Calculated properties

At the r2SCAN meta-GGA level, an In atom (bonded to 6 O; 3.02 Å from the defect) at interstitial H (charge -1; as a hydroxyl; nearest metals Ga at 2.3 Å, Ga at 2.5 Å, Zn at 2.8 Å, In at 2.9 Å and In at 3.0 Å) in InGaZnO4 (amorphous) (remark: not checked against measurements; a learned potential made the glass; it may ionize in a larger cell; metals trap two of the electrons, and in HSE06 such forms are almost never as stable as charge +1; includes a lasting rearrangement of the glass; without the cell's charged background, about 0.2 eV higher per unit of positive charge; with the core hole its sign may differ) shows an initial-state ΔBE(In 1s) vs. the In mean in the defect-free film of -0.43 eV and an initial-state indium 1s core-electron binding energy minus that of the same atom without the defect of -0.27 eV.

According to r2SCAN meta-GGA, an In atom (bonded to 5 O; 3.15 Å from the defect) at an O vacancy holding two H (charge 0; as two H on metals; the missing O was bonded to 2 In and 1 Ga; nearest metals Ga at 1.9 Å, In at 2.1 Å, In at 2.2 Å, Ga at 3.6 Å and In at 3.7 Å) in amorphous In-Ga oxide (In:Ga = 1:1) (remark: not checked against measurements; a learned potential made the glass; with the core hole its sign may differ) has an initial-state ΔBE(In 1s) vs. the In mean in the defect-free film of 0.12 eV and an initial-state indium 1s core-electron binding energy minus that of the same atom without the defect of 0.03 eV.

At the r2SCAN meta-GGA level, an In atom (bonded to 6 O; to 5 O without the defect; 2.53 Å from the defect) at interstitial H (charge -1; as a hydroxyl; nearest metals Zn at 2.3 Å, Zn at 2.4 Å, In at 2.5 Å, Ga at 2.6 Å and Ga at 2.8 Å) in non-crystalline In–Ga–Zn oxide with [In]:[Ga]:[Zn] = 1:1:2 (remark: not checked against measurements; a learned potential made the glass; it may ionize in a larger cell; metals trap two of the electrons, and in HSE06 such forms are almost never as stable as charge +1; without the cell's charged background, about 0.2 eV higher per unit of positive charge; with the core hole its sign may differ) shows an initial-state ΔBE(In 1s) vs. the In mean in the defect-free film of -0.20 eV and an initial-state indium 1s core-electron binding energy minus that of the same atom without the defect of -0.29 eV.

According to r2SCAN meta-GGA, an In atom (with a share of the trapped electrons; neighbours O at 2.13, 2.24 and 2.26 Å; nearest metal Zn at 2.66 Å; 2.48 Å from the defect) at interstitial H (charge -1; as a hydroxyl; nearest metals Zn at 2.4 Å, Zn at 2.4 Å, In at 2.5 Å, In at 2.6 Å and Zn at 3.4 Å) in amorphous indium-zinc oxide (1:3 In:Zn) (remark: not checked against measurements; a learned potential made the glass; it may ionize in a larger cell; metals trap two of the electrons, and in HSE06 such forms are almost never as stable as charge +1; without the cell's charged background, about 0.2 eV higher per unit of positive charge; with the core hole its sign may differ) has an initial-state ΔBE(In 1s) vs. the In mean in the defect-free film of 0.25 eV and an initial-state indium 1s core-electron binding energy minus that of the same atom without the defect of -0.09 eV.

According to r2SCAN meta-GGA, an In atom (bonded to 6 O; 2.71 Å from the defect) at an O vacancy holding two H (charge +2; as one H on metal and a hydroxyl; the missing O was bonded to 2 In and 1 Zn; nearest metals In at 1.9 Å, Zn at 2.3 Å, In at 2.6 Å, Ga at 2.9 Å and Ga at 3.3 Å) in non-crystalline In–Ga–Zn oxide with [In]:[Ga]:[Zn] = 3:2:1 (remark: not checked against measurements; a learned potential made the glass; without the cell's charged background, about 0.2 eV higher per unit of positive charge; with the core hole its sign may differ) has an initial-state ΔBE(In 1s) vs. the In mean in the defect-free film of -0.28 eV and an initial-state indium 1s core-electron binding energy minus that of the same atom without the defect of 0.51 eV.

At the r2SCAN meta-GGA level, an In atom (bonded to 5 O; to 6 O without the defect; 2.26 Å from the defect) at an O vacancy holding one H (charge -1; as H on metal; the missing O was bonded to 2 In and 1 Ga; nearest metals In at 2.0 Å, In at 2.3 Å, Ga at 2.4 Å, Ga at 3.0 Å and Zn at 3.5 Å) in non-crystalline In–Ga–Zn oxide with [In]:[Ga]:[Zn] = 3:1:2 (remark: not checked against measurements; a learned potential made the glass; metals trap two of the electrons, and in HSE06 such forms are almost never as stable as charge +1; without the cell's charged background, about 0.2 eV higher per unit of positive charge; with the core hole its sign may differ) shows an initial-state ΔBE(In 1s) vs. the In mean in the defect-free film of 0.16 eV and an initial-state indium 1s core-electron binding energy minus that of the same atom without the defect of 0.06 eV.

At the r2SCAN meta-GGA level, an In atom (bonded to 4 O; to 5 O without the defect; 2.28 Å from the defect) at an O vacancy holding one H (charge -1; as H on metal; the missing O was bonded to 2 In and 2 Ga; nearest metals In at 1.5 Å, Zn at 1.7 Å, In at 2.3 Å, Ga at 2.8 Å and Ga at 3.7 Å) in non-crystalline In–Ga–Zn oxide with [In]:[Ga]:[Zn] = 4:2:3 (remark: not checked against measurements; a learned potential made the glass; metals trap two of the electrons, and in HSE06 such forms are almost never as stable as charge +1; without the cell's charged background, about 0.2 eV higher per unit of positive charge; with the core hole its sign may differ) shows an initial-state ΔBE(In 1s) vs. the In mean in the defect-free film of 0.51 eV and an initial-state indium 1s core-electron binding energy minus that of the same atom without the defect of 0.44 eV.

According to r2SCAN meta-GGA, an In atom (with a share of the trapped electrons; neighbours O at 2.16, 2.20, 2.25 and 2.27 Å; nearest metal In at 2.78 Å; 1.99 Å from the defect) at an O vacancy holding one H (charge -1; as H on metal; the missing O was bonded to 3 In; nearest metals In at 1.8 Å, In at 2.0 Å, In at 2.5 Å, Zn at 2.6 Å and In at 3.6 Å) in non-crystalline In–Ga–Zn oxide with [In]:[Ga]:[Zn] = 3:1:1 (remark: not checked against measurements; a learned potential made the glass; metals trap two of the electrons, and in HSE06 such forms are almost never as stable as charge +1; without the cell's charged background, about 0.2 eV higher per unit of positive charge; with the core hole its sign may differ) has an initial-state ΔBE(In 1s) vs. the In mean in the defect-free film of 0.26 eV and an initial-state indium 1s core-electron binding energy minus that of the same atom without the defect of 0.17 eV.